- Ga-on-Hf substitutional defect near the amorphous HfO2/amorphous InGaZn4O7 heterointerface, layer: amorphous HfO2, distance from interface 2: 2.1 Å, bonded atoms: 8 O: HSE06 hybrid DFT (remark: one site in one model; a metastable level; involves a charge at which the stack's own anions bond to each other; this method missed its lab check) E_t − E_v (+1/0), a-InGaZn4O7 2.45 eV, trap level (+1/0) below E_C of a-InGaZn4O7 0.03 eV, E_t − E_v (+1/0), a-HfO2 2.41 eV, trap level (+1/0) below E_C of a-HfO2 3.15 eV